Simulation summary

When hydrogen in an interstitial position in cubic GaAs (charge 0, spin 1/2, about C3v symmetry, nucleus: As with 1 H at 1.71 Å and 3 Ga at 2.42 Å, with the most spin) is calculated with HSE06 (remark: this charge is never the stable one), the quadrupole coupling eQVzz/h of ⁷⁵As is 67.5 MHz, the field-gradient asymmetry η is 0.00, the net spin on the atom (in its Voronoi cell) is 0.347 electrons, the net s spin on the atom (in its PAW sphere) is 0.013 electrons, the net p spin on the atom (in its PAW sphere) is 0.196 electrons and the net d spin on the atom (in its PAW sphere) is 0.001 electrons.